Formula, Space group, System, Theory, Remark, Result
gas-phase abstraction Cu(iPr-amd) + CH3 → Cu(CH3CH(CH2)NC(CH3)NCH(CH3)CH3) + CH4, -, "iPr-amd: N,N'-diisopropylacetamidinate", transition-state theory with Eckart tunneling on ωB97M-V//ωB97X-D3(BJ), not checked against measurements; the pair may be trapped as a complex, "log10 of the rate constant in cm³ molecule⁻¹ s⁻¹ (100 °C, high-pressure limit) -18.7; log10 of the rate constant in cm³ molecule⁻¹ s⁻¹ (200 °C, high-pressure limit) -17.9; log10 of the rate constant in cm³ molecule⁻¹ s⁻¹ (300 °C, high-pressure limit) -17.3; log10 of the rate constant in cm³ molecule⁻¹ s⁻¹ (400 °C, high-pressure limit) -16.8"
"CO on the bare CoSi2(111) surface, terminated by a complete Si-Co-Si trilayer", -, "intact molecule, surface coverage 0.91 nm^-2", rev-vdW-DF2, not checked against measurements, adsorption energy (negative if bound) -1.74 eV
non-crystalline HfO2 with 6.7 surface OH groups per square nanometer, -, "reaction [C6H6N]* + HfI4 → I* + [C6H6N]HfI3 at a full inhibitor layer of aniline (bound by aniline + OH* → C6H6N* + H2O; 4.2 per nm²), slab cell with a surface area of 1.19 nm²", r2SCAN+rVV10, "not checked against measurements; from a constrained structure, not a true saddle; one patch of a glass that a learned potential made", transition-state energy (relative to the separated reactants) 0.81 eV; activation barrier (from the adsorbed state) 1.39 eV
aqueous [Cr(NH3)2(OH)(H2O)3]²⁺, -, "octahedral, quartet", B3LYP-D4/C-PCM with no outer waters, -, O-H bond length of the most positive H 0.972 Å; zero-point energy 436.2 kJ/mol; coordination number of Cr 6
MoP, P-6m2, "(0001) slab, WC-type structure, 15.9 Å slab, relaxed in the 1×1 cell, cut between atomic planes 1.59 Å apart, with P outermost on one side and Mo on the other, on the side cut with Mo outermost, for the P atom 1.39 Å below the outermost atom", r²SCAN, -, outward displacement from the bulk site 0.09 Å; lateral displacement from the bulk site 0.00 Å; Bader charge -0.79 e; shortest P-Mo distance 2.33 Å
one adsorbed gold atom on a dimerized Si(100)-(2×1) surface whose dimer atoms each carry a single hydrogen atom, -, -, r2SCAN+rVV10, this method missed its lab check on metal adatoms, adsorption energy from the free atom (negative if bound) -2.392 eV
third intermediate in the aqueous cleavage of the Si-O bond of SiF3-OSi(OH)3 (a cluster model of SiO2) by water (helped by NH3), -, "3 further explicit waters, etchant at 1 mol/L, associative path; at this point: adduct", ωB97M-V/SMD//B3LYP-D4, -, Si-O Wiberg bond order (bond to the leaving group) 0.57; intrinsic atomic orbital charge on the central Si 1.95 e; intrinsic atomic orbital charge on the leaving O -1.04 e
N_i at the Σ5 (310)[001] STGB in RuAl (CsCl type), -, 1.18 solute atoms/nm², r²SCAN, not checked against measurements, segregation energy from the same sort of site in bulk RuAl (negative if bound) (most stable site) -0.66 eV
perovskite SrHfO3 with 2 Al for Hf and 1 O vacancy in 8 formula units, -, "lowest arrangement found, stress-free, space group Amm2", DD-PBE0 on r2SCAN+rVV10 geometries, not checked against measurements, calculated band gap 5.51 eV
β-Si3N4, -, "C_N-P_Si pair, charge 0, C1 symmetry, atom: the defect's C, with 1 P and 2 Si as neighbours", r²SCAN, -, "on-site force constant (stiffest axis, with all other atoms held) 49.7 eV/Å²; on-site force constant (middle axis, with all other atoms held) 40.0 eV/Å²; on-site force constant (softest axis, with all other atoms held) 7.90 eV/Å²"
dissociation of adsorbed H2O into adsorbed OH and H on F-precovered Mo(110) (10.7 F atoms per nm²), -, lateral cell area: 1.12 nm², rev-vdW-DF2, "this method missed its lab check on clean surfaces' barriers; the layer has a lower arrangement that the search missed; the barrier may be too high, as the path starts above the reactants' lowest state", "activation barrier from the adsorbed reactant 0.91 eV; reverse activation barrier from the separately adsorbed products 1.85 eV; energy of the transition state less that on the clean surface, both relative to the gas 0.25 eV"
gaseous TaCl4(dmae), -, name: tetrachloro(2-dimethylaminoethoxo)tantalum, ωB97M-V without VV10//ωB97X-D3(BJ), -, dipole moment 6.81 D